Simulation summary

Within GGA-PBEsol, the band of the scissor of CH2 bonded to C and N (mixed with the antisymmetric deformation of CH3 bonded to C; the higher in wavenumber of 2 such; one mode per cell) at the reacting site before the step O-H* + (O)2Hf(NEtMe)2* → (O)3Hf(NEtMe)* + HNEtMe (earlier: Hf(NEtMe)4 binds at O-H and loses NEtMe as HNEtMe, then the grafted group loses NEtMe as HNEtMe to another O-H) on amorphous SiO2 with a surface OH density of 4.1 nm⁻² (1.5 nm² per periodic cell) (remark: not checked against measurements; one small patch, and a learned potential made the glass; rough, from few k-points) is found to have an IR intensity per cell summed over both in-plane directions of 1.4 km/mol.